Calculated properties

| Crystal | System | Method | Wiberg bond order from Mg to Cl | Wiberg bond order from Mg to hydroxide | Wiberg bond order from Mg to water |
|---|---|---|---|---|---|
| [MgCl(OH)(H2O)4] dissolved in water | octahedral, singlet | ωB97M-V/SMD//B3LYP-D4 with no outer waters | 0.14 | 0.14 | 0.08 |